First-principles data

At the LAK level, HfTa3 [Cmmm, #65] (-3% [001] uniaxial strain) shows a theoretical band gap E_g of 0.00 eV.